First-principles data

Task: estimate the revPBE result for tetragonal ZrTi3O8 in P-4m2.
Answer: calculated band gap 2.13 eV

Q: What does DFT (PBE) give for RhCu in Pmma (+2.4% uniaxial strain along [010], other dimensions held)?
A: The calculated band gap is 0.00 eV.

Q: What does HSE06@PBE give for orthorhombic SnGeSi2O8 in Immm (at 9 GPa)?
A: The calculated band gap is 4.88 eV.

Q: What does PBE0 give for tetragonal NaKHgTe2 in P-4m2?
A: The calculated band gap is 1.16 eV.